{"formula": "amorphous Al83Lu12Si5 oxide", "xc": "r2SCAN+rVV10", "remark": "a learned potential made the glass", "c_v (harmonic, 100 K) [kJ/(kg K)]": 0.189, "c_v (harmonic, 150 K) [kJ/(kg K)]": 0.317, "c_v (harmonic, 200 K) [kJ/(kg K)]": 0.430, "c_v (harmonic, 250 K) [kJ/(kg K)]": 0.523, "c_v (harmonic, 300 K) [kJ/(kg K)]": 0.597, "c_v (harmonic, 400 K) [kJ/(kg K)]": 0.699}
{"formula": "a-ZrO2-TiO2-HfO2-MgO (molar ratio 47:31:11:11)", "xc": "r2SCAN+rVV10", "remark": "a learned potential made the glass", "c_v (harmonic, 500 K) [kJ/(kg K)]": 0.581, "c_v (harmonic, 600 K) [kJ/(kg K)]": 0.602}
{"formula": "a-Al2O3-HfO2-SiO2 (molar ratio 75.4:12.3:12.3)", "xc": "r2SCAN+rVV10", "remark": "a learned potential made the glass", "c_v (harmonic, 100 K) [kJ/(kg K)]": 0.192, "c_v (harmonic, 150 K) [kJ/(kg K)]": 0.339, "c_v (harmonic, 200 K) [kJ/(kg K)]": 0.470, "c_v (harmonic, 250 K) [kJ/(kg K)]": 0.578, "c_v (harmonic, 300 K) [kJ/(kg K)]": 0.663, "c_v (harmonic, 400 K) [kJ/(kg K)]": 0.782}
{"formula": "a-In2O3-Al2O3-ZnO-SnO2 (molar ratio 42.1:16.7:25.4:15.9)", "xc": "r2SCAN+rVV10", "remark": "a learned potential made the glass", "c_v (harmonic, 500 K) [kJ/(kg K)]": 0.491, "c_v (harmonic, 600 K) [kJ/(kg K)]": 0.507}
{"formula": "Fe73B15Ti12 metallic glass", "xc": "r²SCAN", "remark": "a learned potential made the glass", "c_v (harmonic, 100 K) [kJ/(kg K)]": 0.239, "c_v (harmonic, 150 K) [kJ/(kg K)]": 0.339, "c_v (harmonic, 200 K) [kJ/(kg K)]": 0.396, "c_v (harmonic, 250 K) [kJ/(kg K)]": 0.430, "c_v (harmonic, 300 K) [kJ/(kg K)]": 0.452, "c_v (harmonic, 400 K) [kJ/(kg K)]": 0.477}
{"formula": "Fe63B14Co13Ti10 metallic glass", "xc": "r²SCAN", "remark": "a learned potential made the glass", "c_v (harmonic, 500 K) [kJ/(kg K)]": 0.480, "c_v (harmonic, 600 K) [kJ/(kg K)]": 0.487}
{"formula": "amorphous Si50B30P20 oxide", "xc": "r2SCAN+rVV10", "remark": "a learned potential made the glass", "c_v (harmonic, 500 K) [kJ/(kg K)]": 1.02, "c_v (harmonic, 600 K) [kJ/(kg K)]": 1.09}
{"formula": "a-SiO2-B2O3-Al2O3-SrO (molar ratio 61.5:19.2:9:10.3)", "xc": "r2SCAN+rVV10", "remark": "a learned potential made the glass", "c_v (harmonic, 100 K) [kJ/(kg K)]": 0.275, "c_v (harmonic, 150 K) [kJ/(kg K)]": 0.415, "c_v (harmonic, 200 K) [kJ/(kg K)]": 0.535, "c_v (harmonic, 250 K) [kJ/(kg K)]": 0.636, "c_v (harmonic, 300 K) [kJ/(kg K)]": 0.722, "c_v (harmonic, 400 K) [kJ/(kg K)]": 0.856}
{"formula": "a-Al0.51Si0.49O0.93N0.54", "xc": "r2SCAN+rVV10", "remark": "a learned potential made the glass", "c_v (harmonic, 100 K) [kJ/(kg K)]": 0.209, "c_v (harmonic, 150 K) [kJ/(kg K)]": 0.373, "c_v (harmonic, 200 K) [kJ/(kg K)]": 0.518, "c_v (harmonic, 250 K) [kJ/(kg K)]": 0.642, "c_v (harmonic, 300 K) [kJ/(kg K)]": 0.743, "c_v (harmonic, 400 K) [kJ/(kg K)]": 0.891}
{"formula": "a-Si0.83B0.17O1.25N0.44", "xc": "r2SCAN+rVV10", "remark": "a learned potential made the glass", "c_v (harmonic, 500 K) [kJ/(kg K)]": 0.998, "c_v (harmonic, 600 K) [kJ/(kg K)]": 1.07}
{"formula": "a-SiO2-Al2O3-ZrO2 (molar ratio 66.7:19:14.3)", "xc": "r2SCAN+rVV10", "remark": "a learned potential made the glass", "c_v (harmonic, 100 K) [kJ/(kg K)]": 0.243, "c_v (harmonic, 150 K) [kJ/(kg K)]": 0.386, "c_v (harmonic, 200 K) [kJ/(kg K)]": 0.507, "c_v (harmonic, 250 K) [kJ/(kg K)]": 0.606, "c_v (harmonic, 300 K) [kJ/(kg K)]": 0.687, "c_v (harmonic, 400 K) [kJ/(kg K)]": 0.807}
{"formula": "a-SnO2-Ga2O3-WO3 (molar ratio 68.2:17.6:14.1)", "xc": "r2SCAN+rVV10", "remark": "a learned potential made the glass", "c_v (harmonic, 100 K) [kJ/(kg K)]": 0.159, "c_v (harmonic, 150 K) [kJ/(kg K)]": 0.239, "c_v (harmonic, 200 K) [kJ/(kg K)]": 0.301, "c_v (harmonic, 250 K) [kJ/(kg K)]": 0.348, "c_v (harmonic, 300 K) [kJ/(kg K)]": 0.383, "c_v (harmonic, 400 K) [kJ/(kg K)]": 0.430}
{"formula": "a-ZrO2-BaO (molar ratio 62:38)", "xc": "r2SCAN+rVV10", "remark": "a learned potential made the glass", "c_v (harmonic, 500 K) [kJ/(kg K)]": 0.444, "c_v (harmonic, 600 K) [kJ/(kg K)]": 0.456}
{"formula": "a-B0.1C0.45H0.45 (2.194 g/cm3)", "xc": "r2SCAN+rVV10", "remark": "a learned potential made the glass; the glass is under strong stress", "c_v (harmonic, 500 K) [kJ/(kg K)]": 1.75, "c_v (harmonic, 600 K) [kJ/(kg K)]": 2.04}
{"formula": "a-Ta2O5-Al2O3 (molar ratio 84:16)", "xc": "r2SCAN+rVV10", "remark": "a learned potential made the glass", "c_v (harmonic, 500 K) [kJ/(kg K)]": 0.375, "c_v (harmonic, 600 K) [kJ/(kg K)]": 0.389}
{"formula": "amorphous Si76N24 at 2.463 g/cm³", "xc": "r2SCAN+rVV10", "remark": "a learned potential made the glass", "c_v (harmonic, 500 K) [kJ/(kg K)]": 0.875, "c_v (harmonic, 600 K) [kJ/(kg K)]": 0.911}
{"formula": "a-C0.82H0.18 (2.378 g/cm3)", "xc": "r2SCAN+rVV10", "remark": "a learned potential made the glass", "c_v (harmonic, 100 K) [kJ/(kg K)]": 0.114, "c_v (harmonic, 150 K) [kJ/(kg K)]": 0.258, "c_v (harmonic, 200 K) [kJ/(kg K)]": 0.429, "c_v (harmonic, 250 K) [kJ/(kg K)]": 0.609, "c_v (harmonic, 300 K) [kJ/(kg K)]": 0.787, "c_v (harmonic, 400 K) [kJ/(kg K)]": 1.11}
{"formula": "amorphous C43Si31H26 at 1.889 g/cm³", "xc": "r2SCAN+rVV10", "remark": "a learned potential made the glass", "c_v (harmonic, 500 K) [kJ/(kg K)]": 1.22, "c_v (harmonic, 600 K) [kJ/(kg K)]": 1.32}
{"formula": "a-Se60Ge24S16", "xc": "r2SCAN+rVV10", "remark": "a learned potential made the glass", "c_v (harmonic, 500 K) [kJ/(kg K)]": 0.347, "c_v (harmonic, 600 K) [kJ/(kg K)]": 0.350}
{"formula": "a-ZnO-SiO2 (molar ratio 80:20)", "xc": "r2SCAN+rVV10", "remark": "a learned potential made the glass", "c_v (harmonic, 500 K) [kJ/(kg K)]": 0.627, "c_v (harmonic, 600 K) [kJ/(kg K)]": 0.649}
{"formula": "amorphous Si81B19 oxynitride with 6% N", "xc": "r2SCAN+rVV10", "remark": "a learned potential made the glass", "c_v (harmonic, 100 K) [kJ/(kg K)]": 0.262, "c_v (harmonic, 150 K) [kJ/(kg K)]": 0.413, "c_v (harmonic, 200 K) [kJ/(kg K)]": 0.543, "c_v (harmonic, 250 K) [kJ/(kg K)]": 0.654, "c_v (harmonic, 300 K) [kJ/(kg K)]": 0.750, "c_v (harmonic, 400 K) [kJ/(kg K)]": 0.899}
{"formula": "a-TiO2-Nb2O5-PbO (molar ratio 86:7.5:6.5)", "xc": "r2SCAN+rVV10", "remark": "a learned potential made the glass", "c_v (harmonic, 500 K) [kJ/(kg K)]": 0.690, "c_v (harmonic, 600 K) [kJ/(kg K)]": 0.715}
{"formula": "Ni54Si27Zr19 metallic glass", "xc": "r²SCAN", "remark": "a learned potential made the glass", "c_v (harmonic, 100 K) [kJ/(kg K)]": 0.228, "c_v (harmonic, 150 K) [kJ/(kg K)]": 0.310, "c_v (harmonic, 200 K) [kJ/(kg K)]": 0.355, "c_v (harmonic, 250 K) [kJ/(kg K)]": 0.381, "c_v (harmonic, 300 K) [kJ/(kg K)]": 0.398, "c_v (harmonic, 400 K) [kJ/(kg K)]": 0.415}
{"formula": "a-Al0.65Ca0.19Si0.16O0.77N0.47", "xc": "r2SCAN+rVV10", "remark": "a learned potential made the glass", "c_v (harmonic, 100 K) [kJ/(kg K)]": 0.231, "c_v (harmonic, 150 K) [kJ/(kg K)]": 0.396, "c_v (harmonic, 200 K) [kJ/(kg K)]": 0.538, "c_v (harmonic, 250 K) [kJ/(kg K)]": 0.656, "c_v (harmonic, 300 K) [kJ/(kg K)]": 0.749, "c_v (harmonic, 400 K) [kJ/(kg K)]": 0.879}